Simulation summary

Crystal & Symmetry & Case & Functional & Remark & Density of states within about 0.2 eV of the Fermi level [states/eV per atom] \\
\hline
Ga₆Ni₅(001) surface & Immm & film 11.9 angstroms in thickness & GAM & - & 0.449 \\
Cu₅Mg & - & (110) thin film, t_film ≈ 10 Å, surface ∥ parent {311}_cubic, outermost Cu → Pd & DFT-r2SCAN & doubtful & 0.338 \\